First-principles data

We ran rev-vdW-DF2 on SiBr4 adsorbed on the Si-terminated Mo3Si(110) surface precovered with 11.8 Si atoms/nm² (1.35 nm² cell) and found that its r_max(Br–Si), adsorbate-internal bonds is 2.22 Å.